Calculated properties

r²SCAN+rVV10 gives the (31-40)-plane 180° domain wall of wz-GaN (stepped IDB* (a kink each 3½ cells), propagating through movement of those kinks, under -2% c-plane biaxial strain) a mean Ga bond length inside a domain of 1.924 Å, a mean bond length of Ga at the wall of 1.916 Å and a mean gallium bond length at the transition state of the moving domain wall of 1.914 Å.